DFT results

crystal	space group	case	method	remark	work function [eV]
MgPt2In	-	(100) film, about 8 Å thick ({110} on the underlying tetragonal axes), with Al for the outermost In	MS-PBEl	-	4.28
Hf5N4	I4/m	(100) surface, 10.6 Å film	r²SCAN+D3(BJ)	-	2.80
HgTl	-	(110) film, about 11 Å thick, with Mg for the outermost Hg	PBEsol	-	3.74
CoPt₂Ni₄	-	(100) film, ~8 Å thick, indexed on the ordered crystal's axes	PBEsol	-	5.15
FeCo₅Al₄	-	(110) film, about 8 Å thick, with zinc in place of the outermost aluminum	vdW-DF2	-	5.02
PdAl3	Pnma	(100) surface, 10.1 Å film	LDA	doubtful: the cells may differ in a second way, such as a distortion that only some of them made, so their differences needn't come from the stated change	4.37
Nb₂Fe	I4/mmm	(100) facet, d_slab = 7.8 Å	r²SCAN+rVV10	-	3.96
CaRhBi	Pnma	(010) facet, d_slab = 9.3 Å	r2SCAN	-	3.59
Hf3Se	Cmcm	(110) surface, 10.1 Å film	HSE06	-	3.60
Y3Ru2Au	P4/mmm	(110) surface, 9.6 Å film	r2SCAN	-	3.55
Zr3Se4Te2	-	S substituting for Te in a sheet, 25% S	PBEsol	-	5.11
MgLaCu₂	-	(10-10) film, about 8 Å thick, with silver in place of the outermost copper	PBEsol	-	3.37
Ba₂Pt₄InSn	P3̄m1	(101̄0) facet, d_slab = 4.0 Å	PBEsol	-	2.58
ScRhCuAl	F4̄3m	(110) facet, d_slab = 6.5 Å	HISS	-	4.08
CoCuSn₄	R3̄m	(112̄0) facet, d_slab = 6.6 Å	r2SCAN	-	4.49
PdPb₂	-	(100) film, about 14 Å thick, with indium in place of the outermost lead	LDA	-	4.21
NbMoSe₄	C2/m	sheet, 2L	r²SCAN+D3(BJ)	-	5.68
Pt₈Al	-	(100) film, ~8 Å slab cut parallel to {110} of the cubic parent structure, with Cu occupying the outermost Pt sites	PBEsol	-	4.56
MgTaRu₂	Fm3̄m	(110) facet, d_slab = 4.4 Å	HLE17	-	4.87
CaAg2In	Fm-3m	(110) surface, 7.3 Å film	HSE06	-	3.50
Ag3CuAl2	-	(110) film, about 9 Å thick (on the ordered crystal's own axes), with Pt for the outermost Ag	PBEsol	doubtful	4.63
Ir5Rh4	Immm	(001) surface, 11.4 Å film	HISS	-	5.75
MgZrZn2	P4/mmm	(110) surface, 8.7 Å film	HSE06	-	3.82
TiVInC	P6₃mc	(112̄0) facet, d_slab = 7.6 Å	r²SCAN+rVV10	-	3.74
Sc₂AsS	R3̄m	(112̄0) facet, d_slab = 13.1 Å	PBEsol	-	3.58
ZrAuIn	P6̄2m	(101̄0) facet, d_slab = 12.4 Å	LDA	-	3.82
ScNi8P2	C2/m	(001) surface, 13.4 Å film	r²SCAN+rVV10	-	4.69
NaCd₄As₃	R3̄m	(112̄0) facet, d_slab = 6.7 Å	r2SCAN	-	4.66
AuIn₈	I4/mmm	(100) facet, d_slab = 9.8 Å	r2SCAN	-	3.89
Mn₃Ga₂Al₂	C2/m	(100) facet, d_slab = 8.1 Å	r2SCAN	-	4.58
SnO (tin monoxide)	-	N replacing O (N(O)) in a sheet, 25% N substitution	PBEsol	-	4.85
LaRuIn4	-	(001) film, about 15 Å thick (on the ordered crystal's own axes), with Ga for the outermost In	r2SCAN	-	3.16